{"formula": "galaxite (MnAl2O4)", "xc": "PBEsol+U", "highest polar longitudinal optical phonon frequency [cm-1]": 788}